First-principles data

r2SCAN predicts that K2CdPH [P21/m] has a hydrogen 1s occupation number per atom of 1.6 and a DOS-weighted average of E − E_VBM over occupied H 1s states of -3.20 eV. r2SCAN predicts that NiPtZn intermetallic [Cm, no. 8] has a nickel 3d occupation number per atom of 8.9, a centroid of the occupied Ni 3d PDOS (E_F = 0) of -1.72 eV, a platinum 5d occupation number per atom of 9.2, a centroid of the occupied Pt 5d PDOS (E_F = 0) of -3.45 eV, a zinc 3d occupation number per atom of 10 and a centroid of the occupied Zn 3d PDOS (E_F = 0) of -7.27 eV.